- Ag12Sn3Sb [Pmm2], +0.5% uniaxial strain along [100]: PBEsol cell volume per atom 18.3 Å3/atom
- PbSnO2, two-dimensional (2D) nanosheet, +1% in-plane uniaxial strain perpendicular to the shortest lattice vector: HSE06 computed min. direct gap 3.384 eV
- ordered In0.5Ga0.5Sb [No. 156]: PET-OMAD-S (machine-learned potential) bulk modulus B0 44 GPa
- Zn4SeTe3 [R3m]: Stillinger-Weber (force field) min. optical phonon freq. at Γ (imag. as negative) 44.68 cm-1
- FePd6Au [No. 123], (110) in-plane biaxial strain of +1.5%, no out-of-plane cell relaxation: PBEsol magnetization M 0.59 Bohr magnetons per atom
- Ta4NbMo3C4 [Pm]: MACE-MPA-0 (machine-learned potential) (remark: without LO-TO splitting) highest optical phonon frequency at Γ 569 cm-1
- ordered Al0.5In0.5As [No. 156]: PBEsol ΔEf -0.12 eV per atom
- Pd6Ge2Si [P-6], +1.5% biaxial strain in the (0001) plane, other dimensions held: SCAN computed bandgap energy 0.00 eV
- HfSnO4 [No. 14]: PBE shortest interatomic distance involving Sn 2.083 Å
- SnBiSbTe4, two-dimensional (2D) nanosheet, in-plane εxx = εyy = +3%: PET-OMAD-S (machine-learned potential) min. optical phonon freq. at Γ (imag. as negative) 27.90 cm-1
- LuYO3 [No. 156]: SevenNet-l3i5 (machine-learned potential) (remark: without LO-TO splitting) highest optical phonon frequency at Γ 502 cm-1
- Na6Cl5Br [Cmmm], -1.5% biaxial strain in the (010) plane: PBE low-frequency dielectric constant 6.4
- L10 NiCu [P4/mmm]: r2SCAN average Fermi velocity 3.143 10⁵ m/s
- LiAg2Al [No. 123], (001)-plane biaxial strain: +1.5%: PBE (remark: doubtful) strain energy Es 2.422 meV per atom
- Ga2AlN3 [P3m1], at 12 GPa: PBE cell volume per atom 10.7 Å3/atom
- CoNiGeSi [Pm]: PBE density of states within about 0.2 eV of the Fermi energy 0.381 states/eV per atom